crystal  space group  method  result
Lu2 O7 Zr2  C2/m, #12  GW (G0W0 from r²SCAN)  calculated energy gap 6.26 eV
Ir1 Nb1 Zn2  Pmmn, #59  r²SCAN  imaginary part of the dielectric constant due to interband transitions at 0.5 eV 32; imaginary part of the dielectric constant due to interband transitions at 0.75 eV 26; imaginary part of the dielectric constant due to interband transitions at 1 eV 23; imaginary part of the dielectric constant due to interband transitions at 1.25 eV 23; imaginary part of the dielectric constant due to interband transitions at 1.5 eV 28; imaginary part of the dielectric constant due to interband transitions at 2 eV 27
Ag1 F6 In1 Ni1  P-31c, #163  r²SCAN+U shifted to the HSE06 gap  n_⊥c (λ = 589 nm) 1.55; real part of the refractive index for E ∥ c at 589 nm 1.53
Ba1 F8 Na2 U1  P1, #1  r²SCAN+U  main component V_zz of the EFG tensor at Ba 8.05 ×10²¹ V/m²; asymmetry parameter of the electric field gradient at Ba 0.41; magnitude of the Ba quadrupole coupling constant 45.9 MHz; highest nuclear quadrupole resonance frequency of barium 23.6 MHz
Mn5 Si2 V1  R-3m, #166  r²SCAN  site-resolved magnetic moment (V) 0.58 μB; site-resolved magnetic moment (Si) 0.05 μB
Al3 Ge2 La3 Ru1  P-62m, #189  r²SCAN  avg. Bader vol. (La) 22.4 Å^3; avg. Bader vol. (Ru) 30.3 Å^3; avg. Bader vol. (Al) 15.4 Å^3; avg. Bader vol. (Ge) 29.6 Å^3
Bi1 Ga1 Mg14  P-6m2, #187  r²SCAN  N(E_F) 0.35 per eV per atom
MgCu2-type SmRu2  -  r²SCAN  5d-projected local density of states at the Fermi level per eV per samarium atom 0.24; 4d-projected local density of states at the Fermi level per eV per ruthenium atom 1.13